{"compound": "Pd2Te3", "space_group": "R-3, #148", "method": "LDA", "mean density of states in a window of roughly ±0.2 eV centred on E_F [states/eV per atom]": 0.514}
{"compound": "AgSb2S4", "space_group": "R-3m", "method": "rev-vdW-DF2", "mean density of states in a window of roughly ±0.2 eV centred on E_F [states/eV per atom]": 0.467}
{"compound": "RuNiPtGa", "space_group": "F-43m", "system": "on the lattice of RuNiPtAl", "method": "WC", "mean density of states in a window of roughly ±0.2 eV centred on E_F [states/eV per atom]": 1.441, "average Fermi velocity [10⁵ m/s]": 1.676, "largest atomic spin magnetic moment [μ_B]": 0.000}
{"compound": "Nb8V", "space_group": "I4/mmm, #139", "system": "-2.4% [001] uniaxial strain, lateral dimensions fixed", "method": "r²SCAN", "mean density of states in a window of roughly ±0.2 eV centred on E_F [states/eV per atom]": 1.383, "strain energy per atom [meV per atom]": 8.280, "longitudinal stress in uniaxial tension (+) or compression (−) [GPa]": -6.301}
{"compound": "ε-titanium monoxide", "method": "GFN1-xTB (tight binding)", "mean density of states in a window of roughly ±0.2 eV centred on E_F [states/eV per atom]": 0.828, "VRH shear modulus G [GPa]": 64.56, "isotropic Young's modulus in the Voigt–Reuss–Hill (VRH) scheme [GPa]": 171.5, "second-order elastic constant C11 [GPa]": 273.6, "second-order elastic constant C12 [GPa]": 148.8, "second-order elastic constant C13 [GPa]": 84.45}
{"compound": "ZrGe2", "space_group": "P6/mmm", "method": "rSCAN", "mean density of states in a window of roughly ±0.2 eV centred on E_F [states/eV per atom]": 0.520, "average Fermi velocity [10⁵ m/s]": 6.968, "ΔE (vs. P6222 phase) [meV per atom]": 419.7}
{"compound": "Ta2Mn4GeSi", "space_group": "P4/mmm, #123", "system": "cell parameters taken from V2Mn4GeSi", "method": "r²SCAN", "mean density of states in a window of roughly ±0.2 eV centred on E_F [states/eV per atom]": 0.846, "VRH shear modulus G [GPa]": 159.6, "isotropic Young's modulus in the Voigt–Reuss–Hill (VRH) scheme [GPa]": 420.5, "second-order elastic constant C11 [GPa]": 588.8, "second-order elastic constant C12 [GPa]": 267.1, "second-order elastic constant C13 [GPa]": 270.1}
{"compound": "Ru2B3", "space_group": "P63/mmc, #194", "system": "under +2.25% shear between [11-20] and [0001]", "method": "revTPSS", "mean density of states in a window of roughly ±0.2 eV centred on E_F [states/eV per atom]": 0.204}
{"compound": "TiSnTaS6", "space_group": "R3, #146", "method": "LDA", "mean density of states in a window of roughly ±0.2 eV centred on E_F [states/eV per atom]": 0.204}
{"compound": "AlZrSc5Sn", "space_group": "Amm2", "method": "r²SCAN", "mean density of states in a window of roughly ±0.2 eV centred on E_F [states/eV per atom]": 1.469}
{"compound": "CrCu2ZnN", "space_group": "P4/mmm, #123", "system": "-4.5% isotropic strain within the (001) plane", "method": "LDA", "mean density of states in a window of roughly ±0.2 eV centred on E_F [states/eV per atom]": 0.515, "spin polarization near the Fermi level [%]": 33.89, "largest atomic spin magnetic moment [μ_B]": 0.876, "magnetocrystalline anisotropy energy E_MCA (positive favors an easy axis) [meV per atom]": -0.005, "K_MCA (> 0 for an easy axis) [MJ/m³]": -0.077, "orbital part of the moment on the most strongly magnetic element [μ_B]": -0.003}
{"compound": "Au2Si", "space_group": "Fm-3m, #225", "method": "AM05", "mean density of states in a window of roughly ±0.2 eV centred on E_F [states/eV per atom]": 0.357, "average Fermi velocity [10⁵ m/s]": 11.71}
{"compound": "Lu2AsO2", "space_group": "I4/mmm", "method": "WC", "mean density of states in a window of roughly ±0.2 eV centred on E_F [states/eV per atom]": 0.145}
{"compound": "SrCd5Bi4", "space_group": "P-3m1, #164", "system": "+1% [11-20] uniaxial strain, lateral dimensions fixed", "method": "SOGGA", "mean density of states in a window of roughly ±0.2 eV centred on E_F [states/eV per atom]": 0.278}
{"compound": "tungsten", "space_group": "I4/mmm, #139", "method": "BLYP", "mean density of states in a window of roughly ±0.2 eV centred on E_F [states/eV per atom]": 0.747, "average Fermi velocity [10⁵ m/s]": 6.880}
{"compound": "Pt2Tl3", "space_group": "P-3m1", "method": "GGA-PBEsol", "mean density of states in a window of roughly ±0.2 eV centred on E_F [states/eV per atom]": 0.225, "VRH shear modulus G [GPa]": 22.11, "isotropic Young's modulus in the Voigt–Reuss–Hill (VRH) scheme [GPa]": 61.72, "second-order elastic constant C11 [GPa]": 112.2, "second-order elastic constant C12 [GPa]": 85.33, "second-order elastic constant C13 [GPa]": 83.26}